Calculated properties

GdBiS3 (Pnma) / DFT-r2SCAN (remark: the magnetic order is undecided) / magnetic moment per atom 0.0 μB per atom
lanthanum oxysulfate (C2/c) / PBEsol, at the ground state's structure / estimated E_C − E_5d(Ce³⁺) 0.86 eV
MgCr2Se4 (Fd-3m) / r²SCAN+rVV10 / ΔH_f -1.0 eV per atom
Ni9Pt2Sb (P4/mmm), neutral V(Pt), Pt-rich / DFT-r2SCAN / formation energy 1.9 eV